{"formula": "Al", "sg": "R-3m", "xc": "DFT-r2SCAN", "theoretical bandgap energy [eV]": 0.00, "expt.": "Al (phase not stated): band gap = 0 eV (a metal, no gap)"}
{"formula": "Sr2Fe2As2N", "sg": "C2/m", "xc": "DFT-r2SCAN", "theoretical bandgap energy [eV]": 0.55}
{"formula": "NdCoIn5", "sg": "P4/mmm", "xc": "DFT-r2SCAN", "remark": "4f levels left out", "theoretical bandgap energy [eV]": 0.00}
{"formula": "Sr3CaSn16", "sg": "Imm2", "xc": "DFT-r2SCAN", "theoretical bandgap energy [eV]": 0.00}